gaseous SiHFBr⁻, singlet, anion of: bromofluorosilyl radical | ωB97X-D3(BJ) | zero-point energy 0.289 eV
Ta(CH₃)₃Cl₂* + Al(CH₃)₃* → Al(CH₃)₃Cl* + Ta(CH₃)₃Cl* on Al₃Ta(110) (Al termination) | rev-vdW-DF2 (remark: DFT didn't follow the whole path) | Ta-Cl bond length in the transition state (breaking bond) 2.36 angstrom | r(Cl···Al) of the newly forming bond in the transition structure 5.22 angstrom | ν‡ (magnitude of the imaginary frequency, fixed slab) 81 cm^-1 | Q_ads^TS (Bader, net) -1.51 e | zero-point energy contribution to the forward activation barrier -0.02 eV
alpha-quartz SiO2 (P3221), F on O's site next to a vacancy of Si, charge -1, C1 symmetry, local vibrational mode: the 2nd highest of 2, mainly a stretch of Si-F, in a phonon gap | r2SCAN (remark: its lab check passed, but had no case like this) | harmonic wavenumber 955 cm^-1 | harmonic frequency with one ²⁸Si atom 1.57 Å from the defect's F replaced by ³⁰Si 942 cm^-1
amorphous HfO₂ with 6.7 OH/nm², reaction Ru(tmm)(CO)3 → Ru(tmm)(CO)2* + CO (Ru(tmm)(CO)3 = tricarbonyl(trimethylenemethane)ruthenium), 1.19 nm² supercell, gas pressure 10 Pa | transition-state theory on HSE06-D3(BJ)//r2SCAN+rVV10 (remark: r2SCAN+rVV10 missed its lab check on sticking probabilities; one patch of a glass that a learned potential made; with estimated vibrations) | activation energy of the reaction from the adsorbed state, from the local Arrhenius slope at 250 °C 1.76 eV | common logarithm of the forward reaction rate coefficient (per second, from the adsorbed state) at 250 °C -4.3 | base-10 logarithm of the reverse rate coefficient in s⁻¹ at 250 °C 7.8 | log10 of the reaction probability at 250 °C -12.1